[r2SCAN+rVV10] Sn2P2S6 in R-3: energy of formation = -0.36 eV/atom
[DFT-r2SCAN] BaPd2In5 in Immm: energy of formation = -0.59 eV/atom
[r2SCAN+U+rVV10] V6O13 in C2/m: energy of formation = -2.39 eV/atom; vs experiment: formation enthalpy = -4456 kJ/mol (298 K)
[OFR2] Ti2V2Ru in I4/mmm: energy of formation = -0.31 eV/atom
[DFT-r2SCAN] Ti3Al7 in C2/m: energy of formation = -0.45 eV/atom
[DFT-HSE06] LaMoO4 in I4_1/a: energy of formation = -2.71 eV/atom
[DFT-r2SCAN] LiVN2 in Pna2_1: energy of formation = -1.02 eV/atom
[DFT-HSE06] In2V2O7 in Fd-3m: energy of formation = -2.07 eV/atom
[DFT-r2SCAN] V3B2 in P4/mbm: energy of formation = -0.80 eV/atom; vs experiment: formation enthalpy = -72.6 kcal/mol (298 K)
[DFT-r2SCAN] cementite-type Pd3Si: energy of formation = -0.61 eV/atom; vs experiment: formation enthalpy = -253 kJ/mol (298 K)
[r2SCAN+U] MnFe7(AsO4)8 in Pm: energy of formation = -1.54 eV/atom
[DFT-r2SCAN] Y16NiSi31 in Fmm2, ISPIN = 1: energy of formation = -0.60 eV/atom
[DFT-r2SCAN] Fe3B4 in Immm, no spin: energy of formation = -0.01 eV/atom
[DFT-r2SCAN] Zr36Al in P-3m1, no spin: energy of formation = 0.06 eV/atom
[DFT-r2SCAN] La8Bi3Sb3 in C2: energy of formation = -1.23 eV/atom
[PBE0] FeAl31O48 in R3: energy of formation = -3.12 eV/atom
[DFT-r2SCAN] Sr3Fe2TeO9 in C2/m: energy of formation = -2.29 eV/atom
[DFT-r2SCAN] Sr2SnO4 in P4_2/ncm: energy of formation = -2.64 eV/atom
[DFT-r2SCAN] Y2Ni2Bi in Cmmm: energy of formation = -0.58 eV/atom
[DFT-r2SCAN] YGa7(BF4)8 in I-42m: energy of formation = -2.65 eV/atom
[DFT-HSE06] Tl2PbO4 in Pnma: energy of formation = -0.65 eV/atom
[DFT-r2SCAN] LiInS2 in Pna2_1: energy of formation = -1.14 eV/atom
[DFT-r2SCAN] Cu2CdSiSe4 in I-42m, ISPIN = 1: energy of formation = -0.47 eV/atom
[HSEsol] Cd4ZnO5 in R3m: energy of formation = -1.10 eV/atom
[r2SCANh] Ag16ZnB15Se32 in I-4: energy of formation = -0.17 eV/atom
[r2SCAN+rVV10] orthorhombic CaNbO3: energy of formation = -3.12 eV/atom
[DFT-r2SCAN] La2Bi2Ti3O12 in Pc: energy of formation = -3.00 eV/atom
[r2SCAN+rVV10] Hf2AlSi2 in Immm: energy of formation = -0.69 eV/atom
[r2SCAN+U] ZnMnGe2O6 in C2/c: energy of formation = -1.91 eV/atom
[DFT-r2SCAN] BaSrInNbO6 in F-43m: energy of formation = -2.89 eV/atom
[DFT-r2SCAN] YHfF7 in P2_1: energy of formation = -4.25 eV/atom
[DFT-r2SCAN] ScCoGa5 in P4/mmm: energy of formation = -0.44 eV/atom